DFT results

Q: What does HSE06 give for the complex formed by a lattice vacancy and interstitial O in diamond cubic Si (charge +1, spin 1/2, about C2v symmetry, nucleus: Si with 4 Si at 2.35 Å, 3.86 Å from the atom with the most spin, mean of 2 alike) (remark: the isotropic part lacks core polarization)?
A: The ²⁹Si principal hyperfine coupling constant (smallest in magnitude) is -7.51 MHz, the median-magnitude eigenvalue of A(²⁹Si) is -9.43 MHz and the largest-magnitude principal component of A(²⁹Si) is -10.6 MHz.